{"formula": "zincblende gallium arsenide", "case": "Zn_Ga–As_Ga complex, charge -1, atom: As with 4 As at 2.53 to 2.61 Å, part of the defect", "xc": "DFT (r2SCAN)", "ground-state Bader charge of As [e]": 0.21, "change in As Bader charge relative to the perfect crystal [e]": 0.88}
{"formula": "CuAu-I ordered GaInAs2", "sg": "#115", "case": "H_i–Zn_Ga complex, In and Ga in alternate (001) planes (the real alloy is mostly random), charge 0, atom: As with 1 H at 1.52 Å, 1 Ga at 2.46 Å and 2 In at 2.64 Å, 1.5 Å from the defect", "xc": "DFT (r2SCAN)", "ground-state Bader charge of As [e]": -0.27, "change in As Bader charge relative to the perfect crystal [e]": 0.42}
{"formula": "bare (0001) β-Si3N4", "case": "As atom (in AsH; bonded to H, and to N and Si of the surface) of reacted AsH3 (split into AsH (on N and Si), H (on Si) and H (on N)), surface coverage 0.67 nm⁻²", "xc": "r2SCAN on r2SCAN+rVV10 geometries", "remark": "the surface is metastable, as it has a lower form; other products may be lower", "Bader charge on As in the ground state [e]": 0.36, "final-state partial charge on As from Bader analysis, including the charge of the core hole [e]": 0.28, "Bader electron gain ΔN of the adsorbate in response to core ionization (overestimates the transferred charge)": 0.78}
{"formula": "zincblende aluminum arsenide", "sg": "#216", "case": "Te_As–C_As complex, defect charge of 0", "xc": "DFT (r2SCAN)", "As Bader charge (mean of 4 atoms, 5.2 Å from defect centre) [e]": -1.98, "net Bader charge of one arsenic atom located 5.9 Å from the centre of the defect [e]": -1.99, "net Bader charge of one arsenic atom located 6.1 Å from the centre of the defect [e]": -1.99, "Al Bader charge (mean of 2 atoms, 6.4 Å from defect centre) [e]": 1.99}
{"formula": "4H-silicon carbide", "case": "B_Si–As_Si complex, 4H polytype, charge 0, on the Si site with 4 C at 1.88 to 1.89 Å and the Si site with 4 C at 1.89 to 1.90 Å, atom: As with 4 C at 1.93 to 1.94 Å, part of the defect", "xc": "DFT (r2SCAN)", "ground-state Bader charge of As [e]": 1.30}